Simulation summary

Task: estimate the DFT (r2SCAN) result for monoclinic VMoCoAgZnSi (space group #6).
Answer: density 8.07 g/cm³, energy above competing phases 163 meV/atom, cohesive energy 4.17 eV/atom and states at Fermi level 0.42 per eV per atom

Task: estimate the DFT (r2SCAN) result for rhombohedral Cs6Ti7Te14 (space group #148).
Answer: density 5.26 g/cm³, energy above competing phases 77 meV/atom, cohesive energy 3.55 eV/atom and states at Fermi level 0.29 per eV per atom

Task: estimate the r2SCAN+U+rVV10 result for MnWO4(SeO3) (space group P21/c).
Answer: density 5.91 g/cm³ and energy above competing phases 85 meV/atom

Task: estimate the r2SCAN+rVV10 result for ZnGaSnSb3 (space group Cc).
Answer: density 5.68 g/cm³, energy above competing phases 6 meV/atom and cohesive energy 2.88 eV/atom

Task: estimate the DFT (r2SCAN) result for AuGa3O6 (space group P21/m).
Answer: density 7.20 g/cm³, energy above competing phases 38 meV/atom and cohesive energy 4.46 eV/atom

Task: estimate the DFT (r2SCAN) result for LiCa4AuSi2 (space group I4/mcm).
Answer: density 3.69 g/cm³, energy above competing phases 87 meV/atom, cohesive energy 3.34 eV/atom and states at Fermi level 0.36 per eV per atom

Q: What does DFT (r2SCAN) give for hexagonal NbMoN2 (space group #187)?
A: The density is 8.60 g/cm³, the energy above competing phases is 101 meV/atom, the cohesive energy is 6.24 eV/atom and the states at Fermi level is 0.46 per eV per atom.

Task: estimate the DFT (r2SCAN) result for orthorhombic TiIrCu2 (space group #62).
Answer: density 11.52 g/cm³, cohesive energy 5.29 eV/atom and states at Fermi level 0.495 per eV per atom